Calculated properties

When a CaCdO2(10-14) slab (R-3m) is calculated with r2SCAN meta-GGA, the ionization potential is 4.64 eV.